formula & symmetry & method & density [g/cm³] & energy above competing phases [meV/atom] & cohesive energy [eV/atom] \\
\hline
CsInO & R3m, No. 160 & r2SCAN+rVV10 & 6.01 & 195 & 3.21 \\